{"formula": "HfTaN2", "sg": "P-6m2, no. 187", "case": "neutral interstitial H (H_i), simulation box of 36 atoms", "xc": "DFT (PBE)", "largest atomic shift in the host crystal [angstrom]": 0.044}
{"formula": "HfBiZn(110) surface", "sg": "P4/mmm, no. 123", "case": "4.6 Å slab", "xc": "DFT (PBEsol)", "remark": "doubtful: the cells may differ in a second way, such as a distortion that only some of them made, so their differences needn't come from the stated change", "E_surf [J m⁻²]": 0.8}
{"formula": "WMn2B4(010) surface", "sg": "Immm, no. 71", "case": "7.7 Å slab", "xc": "r2SCAN meta-GGA", "net spin moment [μ_B/atom]": 0.7}
{"formula": "HfTiSi4", "sg": "Amm2", "case": "neutral Si vacancy (site 1 of 4), 30-atom cell, from the pure elements", "xc": "DFT (PBE)", "formation energy E_f [eV]": 0.7}
{"formula": "Be2Zn3O5", "sg": "Imm2", "xc": "MACE-MPA-0+D3(BJ) (machine-learned potential)", "V/N [Å³ per atom]": 10}
{"formula": "ordered Sc0.75Ga0.25N", "sg": "Pm-3m, no. 221", "xc": "PET-OMAD-S (machine-learned potential)", "V/N [Å³ per atom]": 11}
{"formula": "NaHS(001) surface", "sg": "P21/m, no. 11", "case": "11.6 Å slab", "xc": "PET-OMAD-S+D3(BJ) (machine-learned potential)", "E_surf [J m⁻²]": 0.4}
{"formula": "moncheite (PtTe2)", "case": "(10-10) surface plane, 10.5 Å slab", "xc": "PET-OMat-S (machine-learned potential)", "E_surf [J m⁻²]": 0.5}
{"formula": "In4P2AsSb", "sg": "Pmm2, no. 25", "xc": "r2SCAN+D3(BJ)-ATM", "G_Hill [GPa]": 29.31, "VRH Young's modulus [GPa]": 75.65, "ν_VRH": 0.290, "Vickers hardness (empirical model) [GPa]": 4.426, "polycrystalline longitudinal sound velocity [km/s]": 4.339, "speed of sound (shear waves, polycrystal) [km/s]": 2.358}
{"formula": "ordered Cd0.5Zn0.5S", "sg": "P3m1, no. 156", "xc": "HSEsol", "calculated max. energy gap near E_F [eV]": 2.342, "calculated occupied-unoccupied gap [eV]": 2.342}
{"formula": "ordered Cd0.8Zn0.2Te(100) surface", "sg": "Imm2, no. 44", "case": "6.9 Å slab", "xc": "DFT (PBE)", "E_surf [J m⁻²]": 0.2}
{"formula": "MgCd3Zn2S6", "sg": "P3m1", "case": "Ag substituting for Cd (site 2 of 3), 1 in 9", "xc": "DFT (PBE)", "unit-cell parameter a [angstrom]": 4.026, "c [angstrom]": 20.05, "average nearest-neighbor distance at the 4-coordinate dopant site [angstrom]": 2.498, "atomic volume change ΔΩ/Ω_0 [%]": -0.681}
{"formula": "Bi4Sb4Se6TeS5", "sg": "Pm, no. 6", "xc": "PBE+D3", "remark": "doubtful", "orientationally averaged effective hole mass (harmonic average) [mₑ]": 0.346}
{"formula": "RuNiGeSi(010) surface", "sg": "Pmn21, no. 31", "case": "16.5 Å slab", "xc": "DFT-LDA", "remark": "doubtful: it includes the strain energy of another functional's geometry", "E_surf [J m⁻²]": 2.6}
{"formula": "HfSnO4", "sg": "Pmn21", "case": "neutral O vacancy (next to 2 Hf and 1 Sn), 24-atom cell", "xc": "HSE06@PBE", "calculated max. energy gap near E_F [eV]": 2.461, "calculated occupied-unoccupied gap [eV]": 2.461}
{"formula": "HfSTe", "sg": "P3m1", "case": "sheet, 2 layers", "xc": "PBE+D3(BJ)", "remark": "doubtful", "work function [eV]": 4.8}
{"formula": "cuprite Cu2O", "case": "neutral O interstitial (O_i), simulation box of 24 atoms", "xc": "DFT (PBEsol)", "largest atomic shift in the host crystal [angstrom]": 0.401}
{"formula": "L12 Ni3Fe(111) surface", "case": "4.0 Å slab", "xc": "CHGNet 0.3.0 (machine-learned potential)", "E_surf [J m⁻²]": 1.5}
{"formula": "LiAsSe2", "sg": "Cc", "case": "(010) surface, 10.8 Å film", "xc": "revPBE+D3(BJ)", "conduction band minimum below the vacuum level [eV]": 4.2}
{"formula": "Mg3NP(100) surface", "sg": "Pnma, no. 62", "case": "8.9 Å slab", "xc": "DFT-LDA", "calculated E_gap [eV]": 1.1}
{"formula": "TiNbC2(11-20) surface", "sg": "R-3m, no. 166", "case": "9.3 Å slab", "xc": "DFT (PBE)", "electronic DOS in a window of about ±0.2 eV centered on the Fermi energy [states/eV per atom]": 0.361}
{"formula": "CdCl2", "case": "neutral Cd vacancy (V_Cd) in a sheet, simulation box of 36 atoms", "xc": "DFT-LDA", "calculated max. energy gap near E_F [eV]": 3.880, "calculated occupied-unoccupied gap [eV]": 0.000}
{"formula": "D023 ZrAl3", "xc": "TPSS", "electronic DOS in a window of about ±0.4 eV centered on the Fermi energy [states/eV per atom]": 0.271}
{"formula": "eta2-AlCu(010) surface", "sg": "C2/m, no. 12", "case": "8.0 Å slab", "xc": "DFT-LDA", "electronic DOS in a window of about ±0.2 eV centered on the Fermi energy [states/eV per atom]": 0.330}